r2SCAN, with a whole hole predicts that ZrGe₂O₆ (space group P3̄1m, no. 162) (element: O, hole: whole) has an energy of the first inflection in the oxygen K-edge XANES in the full core-hole (FCH) approximation of 532.2 eV, a position of the first O K-edge XANES peak (full core hole) of 534.3 eV, a full-core-hole (FCH) O 1s photoabsorption cross section at the lowest-energy peak of 1.115 Mb and a position of the most intense feature in the oxygen K-edge spectrum calculated with a full 1s hole of 538.9 eV.